At the HSE06 on r2SCAN geometries level, 4H-SiC (space group P6₃mc) in which Mn replaces 2.78% of the Si atoms (1.3×10²¹ cm⁻³) (periodic array of neutral dopants, site beside 4 C (quasi-cubic), at the undoped r2SCAN lattice, site symmetry 3m, no spin-orbit coupling) (remark: not checked against measurements; another form is close in energy, and other methods may prefer it) shows a calculated mean energy of the third-lowest majority-spin impurity band in the gap (above the valence band edge) of 2.09 eV, a calculated bottom of the third-lowest majority-spin impurity band in the gap (above the valence band edge) of 2.06 eV, a calculated top of the third-lowest majority-spin impurity band in the gap (above the valence band edge) of 2.21 eV, a filling of the third-lowest majority-spin impurity band in the gap of 0.0 %, a share on Mn of the third-lowest majority-spin impurity band in the gap of 48 % and a share on Mn's neighbors of the third-lowest majority-spin impurity band in the gap of 25 %.